Task: estimate the r2SCAN + a Boltzmann size-effect model result for BaAg5 [P6/mmm, No. 191] (J ∥ [0001] on (11-20), single crystal, Fuchs-Sondheimer-type diffuse surfaces with p = 0) (remark: not checked against measurements; its bulk resistivity comes from a calculation that missed its lab check).
Answer: film resistivity ρ at t = 5 nm, T = 295 K 18.7 uOhm cm, film resistivity ρ at t = 10 nm, T = 295 K 15.4 uOhm cm and film resistivity ρ at t = 20 nm, T = 295 K 13.9 uOhm cm

Task: estimate the r2SCAN with spin–orbit coupling + a Boltzmann size-effect model result for B2 MgAg [Pm-3m, No. 221] (grain-boundary-free, perfectly rough surfaces (p = 0), orientationally averaged) (remark: not checked against measurements; its bulk resistivity comes from a calculation that missed its lab check).
Answer: film resistivity ρ at t = 5 nm, T = 295 K 12.0 uOhm cm, film resistivity ρ at t = 10 nm, T = 295 K 8.15 uOhm cm, film resistivity ρ at t = 20 nm, T = 295 K 5.99 uOhm cm and film resistivity ρ at t = 50 nm, T = 295 K 4.60 uOhm cm